First-principles data

When Ba4AsTe2I (space group I4/mmm) (on the lattice of Ba4SbTe2I) is calculated with evGW@r²SCAN, the calculated E_gap is 2.04 eV.
When orthorhombic Ta3HfO8 (space group Cmmm) is calculated with DFT (r2SCAN) (remark: doubtful: the cells may differ in a second way, such as a distortion that only some of them made, so their differences needn't come from the stated change), the density of states within about 0.4 eV of the Fermi energy is 0.901 states/eV per atom.
When tetragonal Co5Ni4 (space group I4/mmm) (strained +2.25% in shear between [001] and [110]) is calculated with PBEsol+DMFT, the long-time d-shell moment in the paramagnet (maximum over sites) is 0.949 μ_B, the maximum instantaneous local moment of a d shell is 1.653 μ_B and the quasiparticle mass renormalization is 2.409.
When tetragonal ReNi4 (space group I4/m) is calculated with DFT-PBEsol, the c33 is 381.8 GPa, the c44 is 181.5 GPa, the ν_H is 0.298, the polycrystalline longitudinal elastic wave velocity v_l is 5.955 km/s, the speed of sound (shear waves, polycrystal) is 3.195 km/s and the θ_D from the mean sound velocity is 476.5 K.
We ran rev-vdW-DF2 on CaClI (space group C2/m) and found that its average volume per atom is 34.2 Å³ per atom.
When ReAu3Cu (space group C2/c) (-3% biaxial strain in the (100) plane, other dimensions held) is calculated with hybrid DFT (HSE06), the density of states within about 0.2 eV of the Fermi energy is 0.263 states/eV per atom, the spin polarization near E_F is 30.43 % and the maximum spin magnetic moment on a single atom is 2.141 μ_B.
When monoclinic Hf4PdPtNi2Si4 (space group Pm) is calculated with TASK, the harmonic average of the effective mass of holes over crystal directions is 0.542 mₑ.
When tetragonal BaRuGa6 (space group P4/mmm) is calculated with DFT (r2SCAN), the density of states within about 0.2 eV of the Fermi energy is 0.432 states/eV per atom.
When tetragonal Cr7Pb (space group I4/mmm) is calculated with DFT (r2SCAN) (remark: doubtful: it relaxed to a cell whose proportions differ from the given one's by over 8%), the lowest Γ-point phonon frequency excluding acoustic modes (imaginary reported as negative) is 96.59 cm^-1.
We ran MACE-MPA-0 (machine-learned potential) on trigonal Sr3TiAl2O9 (space group P-3m1) and found that its average volume per atom is 11.7 Å³ per atom.
When tetragonal Yb2Eu2Bi2O (space group I4/mmm) is calculated with DFT-PBEsol (remark: 4f moments left out), the magnetic moment per atom is 2.00 Bohr magnetons per atom.
When tetragonal lanthanum disilicide (LaSi2) (space group I41/amd) (at the lattice parameters of CmSi2) is calculated with DFT (r2SCAN) (remark: without LO-TO splitting), the ω_max(Γ) is 432 cm^-1.
When orthorhombic PtPd2Ga (space group Fmmm) is calculated with DFT-PBEsol, the average volume per atom is 14.6 Å³ per atom.
When Y2SiWO8 (space group I-4) is calculated with hybrid DFT (HSE06), the mass density is 6.187 g/cm^3, the nearest-neighbor distance averaged over all atoms is 1.822 Å, the cell length a is 5.035 Å, the lattice constant c is 10.96 Å and the W-site bond length averaged over the 4 nearest neighbours is 1.790 Å.
When orthorhombic IrTl2AsO8 (space group Cmmm) is calculated with MACE-MPA-0 (machine-learned potential) (remark: without LO-TO splitting), the ω_max(Γ) is 650 cm^-1.
We ran HISS on orthorhombic Ti2ZnGa3 (space group Cmmm) (uniaxial [100] strain of -1%) and found that its density of states within about 0.2 eV of the Fermi energy is 0.270 states/eV per atom.
When trigonal Ti3Si5C8 (space group P3m1) (+1% equibiaxial strain in (11-20)) is calculated with hybrid DFT (HSE06), the cell length a is 3.181 Å, the lattice constant c is 21.03 Å, the mass density is 3.453 g/cm^3, the nearest-neighbor distance averaged over all atoms is 1.918 Å, the shortest Si nearest-neighbour distance is 1.876 Å and the longest Si bond length in the first coordination shell is 1.936 Å.
When rhombohedral ordered MgSn0.5Ge0.5S3 (space group R3) is calculated with rev-vdW-DF2, the formation energy is -0.84 eV atom⁻¹.
When Ta3NbRu2 (space group C2/m) is calculated with DFT (LDA) (remark: doubtful: it includes the strain energy of another functional's geometry), the energy relative to the ordered Amm2 structure is -0.382 meV/atom.
When rhombohedral InGa3BSb5 (space group R3m) is calculated with PET-MAD-S 1.6 (machine-learned potential), the bulk modulus K is 52 GPa.
We ran hybrid DFT (HSE06) on cubic uranium trisilicide (USi3) (space group Pm-3m) (+1.5% equibiaxial strain in (001)) (remark: doubtful: the cells may be in different spin or electronic states, so their differences needn't come from the stated change) and found that its density of states within about 0.2 eV of the Fermi energy is 0.461 states/eV per atom, its mean magnitude of the group velocity on the Fermi surface is 5.394 10⁵ m/s, its E_strained − E_unstrained is 3.100 meV/atom and its ⟨σ_∥⟩ (tension positive) is 1.193 GPa.
We ran hybrid DFT (HSE06) on ilmenite-type MgGeO3 (space group R-3) (-1.5% uniaxial strain along [1-100], other dimensions held) and found that its conduction-band effective mass is 0.35 mₑ.
When trigonal Rh4NiCu (space group P3m1) (uniaxial [0001] strain of -2.4%) is calculated with PBEsol+SOC, the density of states within about 0.2 eV of the Fermi energy is 1.514 states/eV per atom, the maximum spin magnetic moment on a single atom is 0.658 μ_B and the maximum on-site orbital magnetic moment (absolute value) is 0.055 μ_B.
When monoclinic C2H12F6N6Ti (space group C2/m) (+2.4% equibiaxial strain in (001)) is calculated with r²SCAN+rVV10, the calculated E_gap is 3.36 eV.